formula & space group & case & theory & E$_{f}$ [eV per atom] & expt. \\
\hline
Fe2MnGe & P4/mmm & - & r²SCAN & -0.09 & - \\
CuMgGe$_{3}$N$_{5}$ & P2$_{1}$/c & - & r²SCAN+rVV10 & -0.38 & - \\
LaCo$_{2}$As$_{3}$ & Pbcm & - & r²SCAN+rVV10 & -0.67 & - \\
Ni$_{2}$InSb$_{3}$ & P2 & spin-unpolarized & r²SCAN+rVV10 & -0.16 & - \\
BaCoN & Pbcm & - & r²SCAN & -0.55 & - \\
emplectite BiCuS$_{2}$ & - & - & r²SCANh & -0.38 & formation enthalpy = -138.2 kJ/mol, or -0.3581 eV/atom (298 K, EMF) \\
BiNbO$_{3}$ & P2$_{1}$ & - & r²SCAN+rVV10 & -2.27 & - \\
PF$_{3}$ & P6$_{3}$ & - & r²SCAN+rVV10 & -2.48 & - \\
CuFeRh2O5 & Cmc21 & - & r²SCAN+U & -1.08 & - \\
MgNb$_{3}$O$_{6}$ & P6$_{3}$22 & - & r²SCAN & -2.70 & - \\
KNiO$_{2}$ & C2/m & - & r²SCAN+U & -1.21 & - \\
ZrWN$_{2}$ & C2/m & - & r²SCAN & -1.18 & - \\